DFT results

1. β-ZrF₄ (1̄11) surface, ligand transfer F* + B(CH3)3 → CH3* + BF(CH3)2, which hands CH3 to a top Zr atom (originally bonded to 6 F), surface area of 1.80 nm² per cell: HSE06-D3(BJ)//r2SCAN+rVV10 (remark: r2SCAN+rVV10 missed its lab check on barriers; a lower path may exist) intrinsic barrier from the adsorbed state 1.03 eV, apparent activation barrier relative to the separated reactants 0.68 eV, reverse activation energy from the adsorbed products 0.23 eV, overall barrier height with desorption, max(E_j − E_i) for state j after state i 1.19 eV
2. Si, defect pair of Se at a substitutional site and Bi at a substitutional site (Se_Si–Bi_Si), total magnetic moment 0 μB for q = +1 and 1 μB for q = 0: HISS + one-dimensional multiphonon theory with HSE06 coupling (remark: it has rearranged away from the named sites; from an extrapolated curve; other routes probably dominate; such values missed their lab check badly, and real capture can be far faster) electron trapping cross-section at 300 K, direct multiphonon mechanism, trap charge +1 before capture 2.4e-14 cm²
3. Hf1 O4 Zr1 (Pc, No. 7), defect pair of an O vacancy and La substituting for Zr (V_O–La_Zr), polar orthorhombic phase, Hf and Zr in alternate (001) planes, charge -3, on the O site with 2 Zr at 2.04 to 2.16 Å and 1 Hf at 2.13 Å, atom: Hf with 6 O at 2.05 to 2.51 Å, 2.0 Å from the defect: PBEsol ΔSCF on r2SCAN geometries (remark: such values missed their lab check, which had only other elements; the frozen core may make Hf's shifts 10 to 20% too large) binding-energy shift of the Hf 4f photoemission peak from its position in the defect-free material -1.47 eV
4. diffusion of the Ti vacancy along the Σ5 (210)[001] symmetric tilt grain boundary in rock-salt TiN: RPBE (remark: not checked against measurements) energy of the defect at the boundary minus that of the same defect in bulk TiN -0.31 eV
5. Cd1 Te1, Ru substituting for Cd (Ru_Cd), spin-polarized, total moment 3 μB at charge state +1 and 4 μB at charge state 0, not the lowest-energy structure but a metastable one at charge state +1: DD-r2SCAN (remark: a lower electronic state was found) mass-weighted lattice relaxation ΔQ between the +1 and 0 charge states 5.45 amu^½ Å, maximum atomic displacement between charge states +1 and 0 0.16 Å
6. wurtzite AlN co-doped with Sr (4.17% of cation sites) and Hf (4.17% of cation sites), stress-free, single Al₄₄Sr₂Hf₂N₄₈ special quasirandom structure, lowest-barrier path found without constraints for polarization reversal in 48 formula units: HSE06 on r2SCAN+rVV10 geometries (remark: not checked against measurements) switching barrier E_b 74.0 meV per formula unit
7. gas-phase reaction MoCl5(PH3) → MoCl5 + PH3: a collision-limit estimate on PBE0-D3(BJ) (remark: not checked against measurements) upper-bound log10 k(p→∞) at 200 °C, with k in s⁻¹ 10.1, upper-bound log10 k(p→∞) at 300 °C, with k in s⁻¹ 11.4, upper-bound log10 k(p→∞) at 400 °C, with k in s⁻¹ 12.3
8. gas-phase reaction RhF₆ + HCOOH → Rh(HCOO)F₅ + HF: ωB97X-D3(BJ) (remark: a species has a lower, rearranged form) newly formed Rh–O bond distance in product 1 2.04 Å, Mayer bond order (MBO) of the newly formed Rh–O bond in the first product 0.54, partial atomic charge (Hirshfeld) on Rh in product 1 0.89 e
9. reaction tmm* → CH2CCH2* + CH2* on Hf/N-terminated HfN(100), tmm: trimethylenemethane: RPBE//rev-vdW-DF2 E_a from the adsorbed reactant 2.14 eV
10. Al(C2H5)3 adsorbed on Al-terminated θ-CuAl2(001) precovered with 2.2 Me-amd per nm², 1.83 nm² cell, Me-amd: N,N'-dimethylacetamidinate: rev-vdW-DF2 (remark: the surface itself rearranges; the layer has a lower arrangement that the search missed) net Bader charge of the adsorbate -0.28 e, change in surface work function after adsorption 0.45 eV, highest harmonic wavenumber of the adsorbate 2963 cm^-1
11. adsorbate-free wurtzite-structure ZnO(101̄0), ordered monolayer of the carboxylic acid C19H38O2 (R-COOH → RCOO* + H*, R = octadecyl, H* on a surface anion), molecules packed at 4.47 per nm², 3 to a cell: rev-vdW-DF2 (remark: this kind of calculation missed its lab check) monolayer thickness d between the uppermost atoms of the uncoated substrate and of the molecules, neglecting H 20.9 Å
12. clean (010) face of orthorhombic NiSi (Pnma, shortest axis b), Ti atom (bonded to 4 O, and to Si of the surface) of intact adsorbed Ti(OiPr)4, θ = 0.44 nm⁻²: PBEsol ΔSCF on r2SCAN+rVV10 geometries (remark: its lab check passed, but had no case like this; the thin slab distorts; the surface is metastable, as it has a lower form; partly dissociated, with a bond stretched by over 18%; its calibration, in a metal, may not carry over; less sure for a transition metal in a compound) Ti 2p3/2 BE (vs. E_F, one-point calibration to experiment) 455.63 eV